DFT results

Within r2SCAN+rVV10, one In atom adsorbed on 6% biaxially tensile-strained free-standing pristine monolayer 1H-MoS₂ (where it lands, in a periodic sheet of 81 atoms) (remark: the spin state depends on the k-mesh) is found to have a highest filled level relative to the vacuum (on the atom's side) of -5.04 eV and a lowest empty level relative to the vacuum (on the atom's side) of -4.89 eV. A substitutional palladium impurity at the cadmium site in CdMg₃Te₄ in #215 (an ordered alloy) was studied in hybrid DFT (HSE06), where its highest stable charge equals 1 e and its lowest stable charge equals -2 e. A C atom (in CO; bonded to O, and to 3 W of the surface) of reacted COS (split into CO (on W) and S (on W)) on bare W(110) (coverage 0.88 per nm²) was studied in r2SCAN ΔSCF on r2SCAN+rVV10 geometries (remark: not checked against measurements; other products may be lower), where its core-level C 1s binding-energy shift (relative to C bonded to O and S in gaseous COS, after adding the adsorbate-free surface's work function) equals -5.90 eV, its initial-state part of the C 1s shift (relative to C bonded to O and S in gaseous COS, after adding the adsorbate-free surface's work function) equals -1.20 eV and its final-state (screening) part of the C 1s shift (relative to C bonded to O and S in gaseous COS, after adding the adsorbate-free surface's work function) equals -4.70 eV. Within rev-vdW-DF2, interstitial P in the subsurface of Si/Ti-terminated Ti₅Si₃(0001) (2.1 P atoms/nm², most stable site up to 2.15 Å deep) (remark: this method missed its lab check on pure metals) is found to have an absorption energy (P taken from gaseous PH3 minus 3/2 H2, negative if exothermic) of -2.63 eV and an energy relative to P on the surface of -0.57 eV. a single Ge vacancy in the near-interface region of SiO₂ on (001)-oriented Ge (3.4 Å into the Ge from interface 1, at a site bonded to 4 Ge) was studied in hybrid DFT (HSE06) (remark: one site in one model), where its net spin moment (charge state -2) equals 0.00 μB and its shortest distance across the vacancy, Ge-Ge (charge state -2) equals 3.23 Å. A substitutional titanium impurity at the lanthanum site in hexagonal La₂O₃ (charge 0, spin 1/2, about Cs symmetry, nucleus: La with 7 O at 2.37 to 2.79 Å, 3.95 Å from the atom with the most spin, mean of 2 alike) was studied in PBEsol on HSE06 geometries (remark: hardly checked against measurements for such a metal; the isotropic part lacks core polarization), where its isotropic ¹³⁹La hyperfine coupling a equals -3.88 MHz and its axial ¹³⁹La hyperfine coupling b (A∥ = a + 2b) equals 0.60 MHz. Within HSE06 on r2SCAN geometries, an O atom (bonded to 1 In, 1 Ga and 1 Zn; 3.20 Å from the defect) at interstitial H (charge -1; as H on metal; nearest metals Ga at 1.6 Å, In at 1.9 Å, Zn at 2.7 Å, Zn at 3.0 Å and Ga at 3.2 Å) in amorphous 2:1:3 indium-gallium-zinc oxide (remark: such values missed their lab check; a learned potential made the glass; usually not the lowest form at this charge) is found to have a quadrupole coupling C_Q of ¹⁷O of 4.86 MHz. Within TASK on r2SCAN+rVV10 geometries, a shorted capacitor of tetragonal (P4mm) PbTiO3 (001) between O-ended IrO2(110) electrodes (11 cation planes thick, ending in PbO, rutile IrO2 strained to fit the film, single domain) (remark: the same calculation in r2SCAN+rVV10 missed its lab check; an electrode reconstructed; an interface reacted; includes any change in the interface's bonding) is found to have a change in the electron barrier on polarization switching (pointing away from the electrode minus toward it) of 0.53 eV. F-doped amorphous In-Ga-O (one F_O, In:Ga = 1:1) (at an O site originally bonded to Ga at 1.83 Å, In at 2.11 Å, In at 2.16 Å) was studied in hybrid DFT (HSE06) (remark: a learned potential made the glass; not checked against measurements; one site in one model), where its Fermi level, counted upwards from the conduction band minimum, at which the ion takes two electrons and parts into a neutral O vacancy and a distant ion (charge +1) equals 0.64 eV. Within DD-RSH-CAM, a substitutional yttrium impurity at the hafnium site in tetragonal HfO₂ is found to have a displacement of the Y atom from the lattice site (charge +1) of 0.11 Å. Within DFT (r2SCAN), the TaLiO₃(011̄2) surface in #161 (LiNbO3-type structure, 18.7 Å slab, relaxed in the 1×1 cell, cut between atomic planes 1.03 Å apart, with Li outermost on one side and O on the other, on the side cut with Li outermost, for the outermost Li atom) (remark: may depend on the slab's thickness) is found to have an outward displacement from the bulk site of -0.08 Å, a lateral displacement from the bulk site of 0.40 Å, a Bader charge of 0.91 e and a shortest Li-O distance of 1.864 Å. Within DFT (r2SCAN), phosphorus hopping between interstitial positions in rhombohedral AlLaO₃ in #167 (path: the lowest for long-range travel, charge -1) (remark: depends on the cell's size; not checked against measurements) is found to have a migration barrier of 1.24 eV. Interstitial C paired with interstitial N in Mo in #229 (108-site supercell, 3.66 Å apart, sharing 1 host neighbour, C beside 6 Mo, N beside 6 Mo) was studied in DFT (r2SCAN), where its change in the relaxation volume on pairing equals -0.3 Å³, its largest displacement of a host atom equals 0.41 Å, its Bader charge of C equals -1.49 e, its shortest C-Mo distance equals 1.94 Å, its Bader charge of N equals -1.52 e and its shortest N-Mo distance equals 1.95 Å. The etch step (*O)2SiF2 + ClF3(g) → (*O)SiF3 + *OClF2 (ClF3 breaking the Si-O back bond) on non-crystalline SiO₂ bearing 4.1 fluorine atoms per nm² (at the Si that starts bonded to F at 1.56, F at 1.58, O at 1.60 and O at 1.61 Å, whose 1.61 Å bond breaks, 1.45 nm² cell) was studied in r2SCAN+rVV10 (remark: one patch of a glass that a learned potential made; one site of one small amorphous model; the surface is metastable, as it has a lower form), where its zero-point correction to the activation barrier (from the adsorbed state) equals -0.01 eV, its zero-point correction to the transition-state energy (relative to the separated reactants) equals 0.01 eV, its zero-point correction to the adsorption energy before reaction equals 0.03 eV and its zero-point correction to the reaction energy (from the separated reactants to the product) equals 0.02 eV. Within r2SCAN molecular dynamics, the recoil ejection of Si from the surface of reconstructed bare β-Si₃N₄(0001) (kick along the outward normal to the Si atom, which has 4 Si-N bonds to the surface and lies 0.61 Å below the highest atom, 1.50 nm² cell at 0 K, one trajectory after a recoil of 19.68 eV) is found to have a force pulling the Si back (at 4.74 fs) of 7.48 eV/Å, a force pulling the Si back (at 9.93 fs) of 4.06 eV/Å, a force pulling the Si back (at 14.57 fs) of 2.81 eV/Å, a force pulling the Si back (at 20.62 fs) of 5.23 eV/Å, a force pulling the Si back (at 27.5 fs) of 4.77 eV/Å and a force pulling the Si back (at 34.11 fs) of 3.30 eV/Å. the intermediate in the aqueous oxidation of the Si-C bond of Si(OH)2F-CH2SiH3 (a cluster model of SiC or SiCO) by H2O2 with F⁻ (3 further explicit waters, etchant at 1 mol/L, its parts already together, multistep oxidation; at this point: adduct) was studied in B3LYP-D4/C-PCM, where its Si-C distance (bond to the leaving group) equals 1.872 Å. Al on Zr's site next to interstitial F in monoclinic ZrO2 in P21/c (charge -1, spin 1/2, about C1 symmetry, nucleus: Zr with 8 O at 2.05 to 2.36 Å, 2.23 Å from the atom with the most spin) was studied in r2SCAN on HSE06 geometries (remark: this charge is never the stable one), where its quadrupole coupling eQVzz/h of ⁹¹Zr equals 24.0 MHz and its net spin on the atom (in its Voronoi cell) equals -0.014 electrons. Within HSE06 on r2SCAN+rVV10 geometries, a bilayer of GaSe-type Ga2SSe (Se-Ga-Ga-S from the bottom) on GaSe in AbbA BccB stacking (sites lettered from the bottom, anions in capitals, strained to a common lattice) (remark: not checked against measurements) is found to have a valence band maximum relative to the vacuum above (at 0.17 of the way from Γ to K) of -6.279 eV, a share of the valence band maximum on layer 1 from the bottom of 48 %, a share of the valence band maximum on layer 2 from the bottom of 52 %, a conduction band minimum relative to the vacuum above (at Γ) of -3.705 eV, a share of the conduction band minimum on layer 1 from the bottom of 22 % and a share of the conduction band minimum on layer 2 from the bottom of 78 %. Within DFT (r2SCAN), interstitial O in amorphous InGaZnO4 of low density (5.53 g/cm³) (at a site where it rests at charge 0 as a peroxide ion, with O bonded to Zn at 2.00 Å, In at 2.16 Å, and O bonded to Zn at 2.06 Å, Zn at 2.11 Å, In at 2.28 Å, Fermi level at the conduction band minimum, against ½O2) (remark: a learned potential made the glass; not checked against measurements, and a related check on crystals missed; one site in one model; includes a lasting rearrangement of the glass) is found to have a formation energy (charge -2) of -0.96 eV. Within DFT-LDA, polar orthorhombic (Pca21) HfO2 with Y on 12.5% of the cation sites and compensating vacancies on 3.12% of the O sites, with the dopants filling adjacent cation planes in turn, normal to the polar phase's b axis (stress-free, Hf28Y4O62 cell, uniform polarization reversal with oxygen crossing the cation planes, through Pbcm) (remark: not checked against measurements) is found to have a switching barrier of 165.4 meV per formula unit, an energy of the reversed state relative to the start, with the dopants left in place of 18.6 meV per formula unit and a spontaneous polarization (half the charge switched along c) of 69.6 μC/cm². Within PBEsol ΔSCF on HSE06 geometries, an O atom (bonded to 1 H at 1.03 Å and 2 Si at 1.72 to 1.74 Å; bonded to the added H; 3.4 Å into the amorphous SiO2 from the interface) at interstitial H (charge +1; 4.1 Å into the amorphous SiO2 from the interface) in a stack of amorphous SiO2 on amorphous InGaZnO4 (remark: atoms' shifts narrowly missed their lab check; one small model of the interface; includes this model's interface dipole) is found to have a core-level O 1s binding-energy shift (relative to the mean line inside the amorphous InGaZnO4 without the defect) of 4.39 eV, an initial-state part of the O 1s shift (relative to the mean line inside the amorphous InGaZnO4 without the defect) of 2.58 eV and a final-state (screening) part of the O 1s shift (relative to the mean line inside the amorphous InGaZnO4 without the defect) of 1.81 eV. Within r2SCAN with HSE06 band edges, a substitutional carbon impurity at the oxygen site in cubic Dy₂O₃ (remark: an unsure finite-size correction; the host's gap may be too narrow; 4f levels left out) is found to have a transition level above valence band (+6/+4) of 1.22 eV and a transition level below conduction band (+6/+4) of 4.23 eV. Within rev-vdW-DF2, single Na atom on freestanding 1H-TaS₂ monolayer with an S divacancy formed by removing the top and bottom S atoms of one column (remark: not checked against measurements) is found to have a barrier to pass through the sheet from its deepest site of 3.27 eV. Within rev-vdW-DF2//r2SCAN+rVV10, the reaction Sc(NMe2)* + F* + HNMe2(g) → Sc(NMe2)2* + HF(g) at a top Sc atom (originally bonded to 6 F) on ScF3(100) at its sixfold site (1.62 nm² cell) (remark: not checked against measurements; a state may be metastable) is found to have a reaction energy of the ligand's uptake of 1.37 eV. An In atom (bonded to 6 O; 3.77 Å from the defect) at interstitial H (charge +1; as a hydroxyl; nearest metals Ga at 2.4 Å, In at 2.6 Å, Ga at 2.7 Å, Ga at 2.7 Å and In at 3.2 Å) in amorphous 3:2:1 indium-gallium-zinc oxide was studied in DFT (r2SCAN) (remark: such values missed their lab check, which had only other elements; a learned potential made the glass), where its quadrupole coupling C_Q of ¹¹⁵In equals -261 MHz and its field-gradient asymmetry η equals 0.59. An O atom (bonded to 1 In and 2 Ga; 2.69 Å from the defect) at interstitial H (charge +1; as a hydroxyl; nearest metals Zn at 2.4 Å, Zn at 2.4 Å, In at 2.5 Å, In at 2.6 Å and Ga at 2.7 Å) in amorphous 2:1:2 indium-gallium-zinc oxide was studied in LAK on r2SCAN geometries (remark: such values missed their lab check; a learned potential made the glass), where its quadrupole coupling C_Q of ¹⁷O equals 4.46 MHz. Al segregated to the coincidence interface between Rh(111) and N-terminated wurtzite AlN(0001̄) (most stable site, one solute atom per 0.75 nm², matched at 4:3 surface cells, rotated by 30°, AlN strained by -0.1% and -0.1%) was studied in DFT (r2SCAN) (remark: an idealized interface, with no sites tried inside the AlN), where its shortest Al-Rh distance from the solute equals 2.47 Å, its shortest Al-N distance from the solute equals 2.85 Å, its shortest Al-Al distance from the solute equals 3.28 Å, its Bader charge of the Al solute equals 2.12 e and its Voronoi volume of the Al solute equals 13.6 Å³. Within harmonic transition-state theory on rev-vdW-DF2, the reaction Co(tmeda)Cl2* → Co(CH3N(CH2)CH2CH2N(CH3)CH3)Cl2* + H* on Co/Si-terminated CoSi(100) precovered with 5.1 CH3 per nm² (1.56 nm² cell, tmeda: tetramethylethylenediamine) (remark: this method missed its lab check on clean surfaces' barriers; the barrier may be too low, as DFT didn't follow the whole path; may be too fast, as any rise to the separated fragments isn't counted) is found to have a log10 of the forward rate constant in s⁻¹ (200 °C) of -3.0, a log10 of the forward rate constant in s⁻¹ (300 °C) of -0.1, a log10 of the forward rate constant in s⁻¹ (400 °C) of 1.9 and a log10 of the reaction probability per collision from the gas (300 °C, if the layer doesn't block it) of -3.2. the aqueous cleavage of the Si-N bond of Si(NH2)F2-N(SiH3)2 (a cluster model of silicon nitride) by HO2⁻ (keeping its O-O bond) (3 further explicit waters, etchant at 1 mol/L, associative path) was studied in PBE0-D3(BJ)/SMD//B3LYP-D4 (remark: this method missed its lab check; in ωB97M-V/SMD it lies below a neighboring minimum, so is no barrier from that side), where its Gibbs energy of the fourth transition state relative to the separated reactants (2 H transfers, 25 °C) equals -5.0 kJ/mol. A substitutional cadmium impurity at the gallium site adjacent to a substitutional tin impurity at the gallium site in wurtzite GaN in #186 (charge 0, atom: Cd with 4 N at 2.16 to 2.21 Å, part of the defect) was studied in PBEsol ΔSCF on r2SCAN geometries (remark: such values missed their lab check, which had only other elements), where its core-level Cd 3d binding-energy shift (relative to Cd on Ga's site at charge -1) equals 0.45 eV. CHCCHCHCO/Pt(111) was studied in rev-vdW-DF2 (remark: this method missed its lab check), where its formation energy (against CH4(g), H2O(g) and H2(g)) equals 5.56 eV. gaseous Cu(hfac)2 (name: bis(hexafluoroacetylacetonato)copper) was studied in ωB97M-V//ωB97X-D3(BJ), where its change in the anion's energy on relaxing from the neutral's geometry equals -0.82 eV.